First-principles data

Q: What does DFT (PBEsol) give for a LaSn₂(100) slab (Cmmm) (t_film = 4.5 Å)?
A: The mean nearest-neighbor separation is 3.085 Å, the geometric slab thickness excluding atomic radii is 3.325 Å and the closest atom–atom distance is 2.963 Å.

Task: estimate the Stillinger-Weber (force field) result for Hg₂ZnCdTe₄ (I4̄2m).
Answer: average volume per atom 32.4 Å³ per atom

Q: What does AM05+U give for BaSrMnSnO₆ (P3m1)?
A: The average volume per atom is 14.9 Å³ per atom.

Task: estimate the PW91 result for LaYScAlO₆ (R3) (remark: doubtful: it includes the strain energy of another functional's geometry).
Answer: enthalpy of mixing ΔH_mix from the R3̄ end members La₂ScAlO₆ and Y₂ScAlO₆ 5.753 meV/atom